Computed values

compound; case; functional; remark; average energy of the spin-minority V d-derived level within the conduction band, referenced to the valence-band maximum [eV]; lower edge of the minority-spin V d resonance in the conduction band relative to the valence band maximum [eV]; top of the minority-spin V d level in the conduction band above the valence band edge [eV]; electron occupancy of the spin-down (minority) V d level in the conduction band [%]; V weight of the minority-spin V d level in the CB [%]
4H-SiC (P63mc) with V on 1.56% of the Si sites (7.6×10²⁰ cm⁻³); periodic array of neutral dopants, site beside 4 C (quasi-cubic), at the undoped r2SCAN lattice, site symmetry m, no spin-orbit coupling; TASK on r2SCAN geometries; "not checked against measurements; another form is close in energy, and other methods may prefer it"; 3.40; 2.80; 4.18; 0.0; 61